Simulation summary

Task: estimate the DFT-PBEsol result for a thin film exposing the (110) face of CoPt2Cu (around 8 angstroms thick, outermost cobalt swapped out for aluminum).
Answer: work function 5.13 eV

Q: What does PBE0 give for rhombohedral ZnAlAsSe (R3m, rhombohedral)?
A: The calculated maximum gap around the Fermi energy is 3.044 eV and the calculated energy gap between occupied and unoccupied states is 3.044 eV.

Q: What does optB86b-vdW give for TaPt2Ni (Pmmn)?
A: The average DOS within approximately ±0.2 eV of the Fermi level is 0.503 states/eV per atom.

Task: estimate the DFT (LDA) result for a P_S center (site 2 of 2) in monoclinic Cu2B2S3Se (C2, monoclinic) (1/12 substitution) (remark: doubtful: the moment doesn't fit the electron count, so bands are partly filled on this k-mesh).
Answer: net magnetic moment of the simulation cell (spin only) 0.886 μB and max. atomic spin moment ms 0.286 μB

Q: What does DFT (r2SCAN) give for Hg substituting for Au in TiAu2Cu (P4/mmm) (1 in 16)?
A: The average DOS within approximately ±0.4 eV of the Fermi level is 0.511 states/eV per atom, the near-EF spin polarization is 25.56 %, the net magnetic moment of the simulation cell (spin only) is 7.319 μB and the max. atomic spin moment ms is 0.778 μB.

Task: estimate the DFT (r2SCAN) result for a freestanding sheet of ordered In0.25Ga0.75Se.
Answer: unit cell dimension a 3.829 Å, unit-cell parameter b 6.651 Å and z_max − z_min of the atomic positions 5.035 Å

Q: What does hybrid DFT (HSE06) give for a Mn_Ta center in trigonal TiTaW (P3m1, trigonal) (1/9 substitution)?
A: The substitution energy E_sub is 1.85 eV.

Q: What does DFT (LDA) give for a freestanding sheet of monoclinic Mo2S2SeTe (Cm, monoclinic) (layer number N = 1) (remark: doubtful)?
A: The E_vac − E_VBM is 5.75 eV.

Q: What does r2SCAN+rVV10 give for Y2MnS4 (Cmc21) (remark: not the ground state)?
A: The max. atomic spin moment ms is 4.455 μB.

Task: estimate the hybrid DFT (HSE06) result for a V_Pt (q = 0) center in rhombohedral Ca2RhPt3 (R-3m, rhombohedral) (24-atom supercell).
Answer: average DOS within approximately ±0.4 eV of the Fermi level 0.385 states/eV per atom

Q: What does DFT (LDA) give for an As_Si center in B2 FeSi (1/16 substitution) (remark: doubtful: it includes the strain energy of another functional's geometry)?
A: The substitution energy E_sub is 2.07 eV.

Q: What does HISS give for Fe2MnSnN (P4/mmm)?
A: The average DOS within approximately ±0.4 eV of the Fermi level is 0.192 states/eV per atom, the near-EF spin polarization is -22.12 % and the max. atomic spin moment ms is 3.741 μB.